Calculated properties

1. Ba5Fe4S11 (space group Pmn21): r2SCAN+rVV10 and HSE06 piezoelectric stress coefficient e33 maximized over crystal orientation 0.14 C/m2, largest longitudinal piezoelectric modulus d 3.9 pC/N, largest shear piezoelectric modulus d 7.3 pC/N, magnitude of dh 0.2 pC/N, effective g33 along the optimum direction 33.5 mV m/N, maximum k_t² 0.2 %
2. Ag2GaBO4 (space group I-4): r2SCAN piezoelectric stress coefficient e33 maximized over crystal orientation 0.38 C/m2, largest longitudinal piezoelectric modulus d 4.9 pC/N, largest shear piezoelectric modulus d 12.7 pC/N, magnitude of dh 0.0 pC/N, effective g33 along the optimum direction 48.0 mV m/N, maximum k_t² 0.7 %